Calculated properties

rev-vdW-DF2 predicts that LaPd3In2 in #194 has a DOS within ~0.4 eV of EF of 0.551 states/eV per atom.